First-principles data

Calculations on a PKA on the Mo sublattice of MoS2 (2H polytype, bonded to 6 S, 150-atom cell at 0 K, at r2SCAN+rVV10's lattice, kicked about 3° off the line of one of its bonds, towards that neighbour, 3° from pointing at a bonded neighbour, 130° from the c axis, on a line that passes 0.1 Å from the S atom 2.4 Å ahead, one trajectory after a recoil of 17.2 eV) with r²SCAN molecular dynamics (remark: an atom ends near the limit at which its site counts as vacant) yield a number of molybdenum vacancies remaining of 1 and a number of sulfur vacancies remaining of 0.00.